Computed values

We ran PBEsol on the β-DyAl3 (01-15) surface and found that its E_vac − E_F is 4.19 eV.

When Pr2TeO6 (P212121) is calculated with r2SCAN, the formation enthalpy is -2.67 eV atom⁻¹.

When the orthorhombic ScFe2BC (112) surface (Cmcm, #63) is calculated with r2SCAN, the r²SCAN adsorption energy of H is -0.818 eV, the CO adsorption energy (r2SCAN) is -2.08 eV and the atomic hydrogen adsorption energy minus CO adsorption energy from the r²SCAN meta-GGA is 1.26 eV.

When tetragonal Li2BaTe2 (I4/mmm, #139) is calculated with r2SCAN, the crystal density is 4.70 g cm⁻³, the decomposition energy ΔE_d (compound minus competing phases) is 39 meV/atom and the cohesion energy is 3.47 eV atom⁻¹.

We ran r2SCAN on a neutral O monovacancy (V_O) in triclinic Cu8Zn7Mo12O48 (P1, #1) and found that its total magnetic moment change ΔM upon vacancy formation is -2.02 Bohr magnetons.

When orthorhombic Sr3Pd3In (Cmcm, #63) is calculated with r2SCAN, the crystal density is 6.25 g cm⁻³, the decomposition energy ΔE_d (compound minus competing phases) is 26 meV/atom, the cohesion energy is 3.52 eV atom⁻¹ and the DOS(E_F) is 0.52 per eV per atom.

When rhombohedral HgGa4As4Se (R3m, #160) is calculated with r2SCAN+rVV10, the G is 38 GPa and the modulus of elasticity is 97 GPa.

We ran r2SCAN on monoclinic SrLaN2 (C2/m, #12) and found that its crystal density is 5.32 g cm⁻³, its decomposition energy ΔE_d (compound minus competing phases) is 43 meV/atom, its cohesion energy is 4.89 eV atom⁻¹ and its DOS(E_F) is 0.20 per eV per atom.